Simulation summary

formula & symmetry & system & functional & remark & result \\
\hline
orthorhombic Mg$_{2}$LaPd & Cmcm & point defect $\mathrm{Pb_{Mg}}$, 1-in-12 replacement & DFT-HSE06 & - & ΔE$_{sub}$ -0.59 eV \\
tetragonal Fr$_{2}$NiF$_{4}$ & I4/mmm & - & DFT-r2SCAN & doubtful & CBM effective mass 6.57 m0 \\
Mg3IrAu2 & P4/mmm & - & DFT-r2SCAN & - & unit-cell edge length a 3.166 Å; lattice constant c 9.886 Å \\
orthorhombic SrAl$_{2}$S$_{4}$ & Cccm & point defect $\mathrm{Sn_{Al}}$, 1-in-12 replacement & DFT-PBEsol & - & total magnetic moment per cell 1 μB; largest atomic spin magnetic moment 0.183 μB \\
trigonal Hf$_{6}$In$_{2}$N & P-3m1 & - & PET-OMat-S (machine-learned potential) & - & formation enthalpy -0.52 eV/atom \\
tetragonal Ti$_{12}$ZnGa$_{3}$ & P4/mmm & point defect $\mathrm{Zn_{Ti}}$[0] (site 2 of 5), relative to the pure elements, supercell of 32 atoms & DFT-HSE06 & doubtful: it includes the strain energy of another functional's geometry & defect formation enthalpy ΔH$_{f}$ -0.18 eV \\
rhombohedral Pb$_{7}$S$_{6}$Se & R-3 & point defect $\mathrm{Vac_{S}}$[0], relative to the pure elements, supercell of 28 atoms & MS1 & doubtful: it includes the strain energy of another functional's geometry & defect formation enthalpy ΔH$_{f}$ 1.97 eV \\
orthorhombic BaSrRhH$_{5}$ & Imm2 & - & DFT-HSE06 & - & theoretical band-gap energy 0.99 eV \\
orthorhombic CaZrO$_{3}$ & Cmcm & (010) surface, 10.3-Å-thick slab & DFT (LDA) & - & electron affinity 1.56 eV \\
cubic Nb$_{6}$PtAl & Pm-3 & point defect $\mathrm{Ga_{Al}}$, 1-in-4 replacement & GAM & - & density of states within about 0.4 eV of the Fermi energy 1.220 states/eV per atom \\
6R-CaSi$_{2}$ & R-3m & point defect $\mathrm{Vac_{Si}}$[0] (site 1 of 2), 24 atoms/cell & DFT-PBEsol & doubtful & density of states within about 0.4 eV of the Fermi energy 0.262 states/eV per atom \\
MgHg2ZnTe4 & R3m & (11-20) surface, 9.0 Å film & DFT-HSE06 & - & E$_{surf}$ 0.19 J m⁻² \\